LDA predicts that Cd4Mg2S3Te3 (P3m1, trigonal) (remark: doubtful: it includes the strain energy of another functional's geometry) has an enthalpy of formation of -0.69 eV/atom. r2SCAN+rVV10 gives InTl (Fd-3m, cubic) (remark: doubtful: it includes the strain energy of another functional's geometry) an enthalpy of formation of 0.03 eV/atom. GGA-PBEsol predicts that HfAl2PbO6 (R32, rhombohedral) has an enthalpy of formation of -2.64 eV/atom. PBE+U predicts that VMnRbO4 (R-3, rhombohedral) has an enthalpy of formation of -2.34 eV/atom. vdW-DF gives RuTiC (P-62m, hexagonal) (remark: doubtful: it includes the strain energy of another functional's geometry) an enthalpy of formation of -0.30 eV/atom. rev-vdW-DF2 predicts that HfTa2C2Si (P3m1) (remark: doubtful: it includes the strain energy of another functional's geometry) has an enthalpy of formation of -0.68 eV/atom. r2SCAN+D3(BJ) predicts that TiHf2Se4Te2 (P3m1, trigonal) has an enthalpy of formation of -1.25 eV/atom. GGA-PBEsol predicts that Nb2HfN3 (P-3m1, trigonal) has an enthalpy of formation of -1.46 eV/atom.